compound & space group & method & remark & ΔE_f [eV per atom] \\
\hline
rhombohedral MgMnTe2 & R3m, no. 160 & DFT (PBE) & not the ground state & -0.5 \\
trigonal Ti4S3Se4Te & P3m1, no. 156 & DFT-LDA & doubtful: it includes the strain energy of another functional's geometry & -1.1 \\